Calculations on IrB2 in Pmmn (at 20 GPa) with HSE06 yield a DOS within ~0.2 eV of E_F of 0.203 states/eV per atom.